First-principles data

Calculations on Fe3Co2Ni in P-3m1 with EAM (force field) yield a mean atomic volume of 11.4 Å³ per atom.
Calculations on Ni2CuAl2 in I4/mmm with GGA-PBE (remark: doubtful: it includes the strain energy of another functional's geometry) yield a formation energy of -0.37 eV per atom.
Calculations on Ta3AlC2 in P63/mmc (+2% uniaxial strain along [1-100]) with PET-MAD-S 1.6 (machine-learned potential) yield a strain-induced change in total energy of 3.038 meV atom⁻¹ and an applied uniaxial stress (σ > 0 for tension) of 3.878 GPa.
Calculations on trigonal Hg2SSe in P3m1, trigonal with GGA-PBEsol yield a bulk modulus of 55 GPa.
With GGA-PBEsol, we obtain for rhombohedral Br7Ga4 in R-3m, rhombohedral a computed minimum direct energy gap of 1.954 eV.
With PET-MAD-S 1.6 (machine-learned potential), we obtain for Cu2ZnSnSe4 in I-42m (+1.6% biaxial strain in the (001) plane, other dimensions held) a strain-induced change in total energy of 4.639 meV atom⁻¹ and a mean in-plane stress σ∥ (positive = tensile) of 1.938 GPa.
Calculations on orthorhombic N4Nb3Ta in Pmm2, orthorhombic with GGA-PBE yield a mean atomic volume of 10.9 Å³ per atom.
With GGA-PBE, we obtain for α-HNaO (uniaxial strain ∥ [100]: -1.5%, transverse dimensions constant) (remark: doubtful) a hole effective mass (harmonic mean over directions) of 2.350 m_e.
Calculations on AuCu3-type Sn3Y in Pm-3m, cubic with GGA-PBEsol (remark: without LO-TO splitting) yield a highest optical phonon frequency at Γ of 151 cm^-1.
With WC, we obtain for tetragonal AlN3Sc2 in I4/mmm, tetragonal a computed electronic band gap of 0.24 eV.
Calculations on orthorhombic Cu3S2Se2V in Cmm2, orthorhombic ((010) plane strained biaxially by +2.4%, remaining dimensions unchanged) with r²SCAN yield a hole effective mass (harmonic mean over directions) of 0.679 m_e, a strain-induced change in total energy of 6.661 meV atom⁻¹ and a mean in-plane stress σ∥ (positive = tensile) of 2.228 GPa.
With GGA-PBE, we obtain for hexagonal CrSe2Te2V in P-6m2, hexagonal ((0001) in-plane biaxial strain of +3%) a mean density of states in a window of roughly ±0.2 eV centred on EF of 0.523 states/eV per atom, a spin polarization around the Fermi energy of 50.41 % and a maximum site-projected spin moment of 2.607 μ_B.